Calculated properties

HSE run on Co8Al in No. 139, (101) slab, 9.4 Å thick film finished: magnetic moment = 1.67 μB/atom
r²SCAN run on USbBi in No. 129 (remark: doubtful: the cells may be in different spin or electronic states, so their differences needn't come from the stated change) finished: magnetic moment = 0.70 μB/atom
HISS run on Hf3Zr2MnGaSb2 in Amm2 finished: magnetic moment = 0.42 μB/atom
r²SCAN run on CaCu3Si4O12 in No. 204 finished: magnetic moment = 0.15 μB/atom
PBEsol+SOC run on Mg2NiS2O2 in Cmmm finished: magnetic moment = 0.09 μB/atom
HSE run on Co3Ag in P-6m2, (11-20) surface, 3.9 Å film finished: magnetic moment = 1.55 μB/atom
DFT-LDA run on NaCuF3 in No. 62 finished: magnetic moment = 0.00 μB/atom
HSE run on FeCuAs2O6 in No. 146 (remark: doubtful) finished: magnetic moment = 0.30 μB/atom